DFT (LDA) predicts that Sr₂ZrRuO₆ (space group I4/m) (remark: doubtful: it includes the strain energy of another functional's geometry) has an energy of formation of -3.01 eV per atom.

DFT-PBE gives MoCo₂ (space group P6₃/mmc) an energy of formation of 0.02 eV per atom.

r²SCAN+rVV10 predicts that Mo₄SeS (space group P3m1) (remark: doubtful: it includes the strain energy of another functional's geometry) has an energy of formation of 0.11 eV per atom.

rev-vdW-DF2 predicts that Ge₂Ga₂Te₅ (space group P3̄m1) has an energy of formation of -0.13 eV per atom.

DFT-PBE gives BaMgGa₄ (space group Pmmm) an energy of formation of -0.24 eV per atom.

DFT-PBE predicts that CaLaLi₄Ge₄ (space group C2/m) has an energy of formation of -0.54 eV per atom.

DFT-PBEsol predicts that Ba₂LaAg₃O₆ (space group P4/mmm) has an energy of formation of -1.69 eV per atom.

DFT-PBEsol gives WMn (space group Pm3̄m) (remark: not the ground state) an energy of formation of 0.11 eV per atom.